First-principles data

Compound & Symmetry & Case & Theory & Remark & E$_f$ [eV per atom] \\
\hline
Pb4 Se5 Sn1 & R-3m & - & GGA-PBEsol & - & -0.52 \\
Cl2 O2 Ti1 Zn1 & Pmm2 & - & MACE-MPA-0+D3(BJ) (machine-learned potential) & - & -2.12 \\
HfSnSeS3 & C2/m & - & PET-OMat-S+D3(BJ) (machine-learned potential) & - & -1.01 \\
Ba2 O6 Sn1 Zr1 & Fm-3m & - & SevenNet-l3i5 (machine-learned potential) & - & -2.73 \\
Al1 As8 Ga5 In2 & Cm & - & SCAN & doubtful: it includes the strain energy of another functional's geometry & -0.37 \\
MgZn4S5 & I-4 & - & MACE-MPA-0 (machine-learned potential) & - & -0.93 \\
Ge2 O2 S4 Sn1 & P1 & - & r²SCAN & - & -0.76 \\
Se4 Ti1 Zr1 & P2/m & 2D slab, 1-layer slab & PET-MAD-S 1.6 (machine-learned potential) & doubtful: it includes the strain energy of another functional's geometry & -1.39 \\